Computed values

formula	symmetry	case	theory	remark	result
TeSe$_3$	R$\bar{3}$c	-	TM	doubtful	DOS near E$_F$ (about ±0.2 eV) 0.440 states/eV per atom
Ta$_2$Zr$_2$VN$_5$	P$\bar{6}$m2	lattice parameters set to Ta$_2$Nb$_2$VN$_5$ values	GGA-PBEsol	-	DOS near E$_F$ (about ±0.2 eV) 0.363 states/eV per atom
Ba$_2$Zn$_4$AlGaPb$_2$	Amm2	-	HSE	doubtful	DOS near E$_F$ (about ±0.2 eV) 0.327 states/eV per atom
Sc2Ru3Al	Cmmm	-	HSE	-	DOS near E$_F$ (about ±0.2 eV) 0.505 states/eV per atom; arithmetic mean of the Voigt and Reuss shear moduli 76.35 GPa; Young's modulus (Voigt–Reuss–Hill average) 199.4 GPa; polycrystalline Poisson's ratio ν (Hill average) 0.306; polycrystalline longitudinal sound velocity 5.963 km s⁻¹; S-wave velocity of the polycrystalline material 3.153 km s⁻¹